Calculated properties

1. Mg3SeTe2 (Imm2), +3% uniaxial strain along [100], other dimensions held: PET-MAD-S 1.6 (machine-learned potential) energy relative to the unstrained cell 5.107 meV/atom, uniaxial stress, positive in tension 1.730 GPa